* low-density amorphous InGaZnO4 (4.75 g/cm³), In atom (bonded to 5 O; to 4 O without the defect; 3.30 Å from the defect) at an O vacancy (charge +2; the missing O was bonded to 1 In, 1 Ga and 1 Zn; nearest metals Zn at 2.3 Å, In at 3.3 Å, Ga at 3.3 Å and In at 3.6 Å): r²SCAN (remark: not checked against measurements; a learned potential made the glass; without the cell's charged background, about 0.2 eV higher per unit of positive charge; with the core hole its sign may differ) In 1s binding energy shift without final-state effects, relative to the In average in the defect-free film 0.85 eV, In 1s BE shift (initial state only, same atom, defective minus pristine) 0.41 eV
* In-Ga-Zn oxide (amorphous, 2:1:1 metal atomic ratio), In atom (bonded to 6 O; 3.75 Å from the defect) at an O vacancy holding two H (charge +2; as one H on metal and a hydroxyl; the missing O was bonded to 3 In; nearest metals In at 1.9 Å, In at 2.1 Å, In at 2.3 Å, In at 3.1 Å and Ga at 3.3 Å): r²SCAN (remark: not checked against measurements; a learned potential made the glass; without the cell's charged background, about 0.2 eV higher per unit of positive charge; with the core hole its sign may differ) In 1s binding energy shift without final-state effects, relative to the In average in the defect-free film -0.29 eV, In 1s BE shift (initial state only, same atom, defective minus pristine) 0.31 eV
* In-Ga-Zn oxide (amorphous, 4:2:3 metal atomic ratio), In atom (bonded to 6 O; 3.90 Å from the defect) at interstitial H (charge -1; as H on metal; nearest metals Zn at 1.6 Å, Zn at 2.0 Å, Ga at 2.5 Å, In at 3.2 Å and In at 3.2 Å): r²SCAN (remark: not checked against measurements; a learned potential made the glass; usually not the lowest form at this charge; without the cell's charged background, about 0.2 eV higher per unit of positive charge; with the core hole its sign may differ) In 1s binding energy shift without final-state effects, relative to the In average in the defect-free film 0.14 eV, In 1s BE shift (initial state only, same atom, defective minus pristine) -0.12 eV
* amorphous In2O3, In atom (bonded to 5 O; 3.68 Å from the defect) at interstitial H (charge +1; as a hydroxyl; nearest metals In at 2.5 Å, In at 2.6 Å, In at 2.7 Å, In at 2.8 Å and In at 3.0 Å): r²SCAN (remark: not checked against measurements; a learned potential made the glass; without the cell's charged background, about 0.2 eV higher per unit of positive charge; with the core hole its sign may differ) In 1s binding energy shift without final-state effects, relative to the In average in the defect-free film 0.24 eV, In 1s BE shift (initial state only, same atom, defective minus pristine) -0.17 eV